tetragonal Y$_6$N$_7$ (P4/mmm) by r2SCAN (remark: the magnetic order is undecided) => net magnetization 0.1 Bohr magnetons per atom
tetragonal Fe$_2$Ga (P4/mmm) by r2SCAN => net magnetization 0.0 Bohr magnetons per atom
monoclinic Zr$_2$Se$_3$ (C2/m) by r2SCAN => net magnetization 0.0 Bohr magnetons per atom
orthorhombic Hf$_3$Sn$_7$O$_{20}$ (Cmmm) by r2SCAN => net magnetization 0.0 Bohr magnetons per atom